Calculated properties

Q: What does r2SCAN molecular dynamics give for the recoil ejection of MoS from the surface of initially bare Mo(110), then modified (added S: 7.2 per nm²) (kick along the outward normal to the group MoS as a whole with ligands that it shared with its neighbours, which has 10 Mo-Mo, 1 Mo-S and 3 S-Mo bonds to the surface and whose Mo lies 1.72 Å below the highest atom, 0.84 nm² cell at 0 K, one trajectory after a recoil of 11.58 eV)?
A: The height gain of the MoS after 13.98 fs is 0.560 Å, the height gain of the MoS after 27.99 fs is 1.06 Å, the height gain of the MoS after 43.03 fs is 1.53 Å, the height gain of the MoS after 60.42 fs is 2.01 Å, the height gain of the MoS after 84.27 fs is 2.58 Å and the height gain of the MoS after 108.74 fs is 3.08 Å.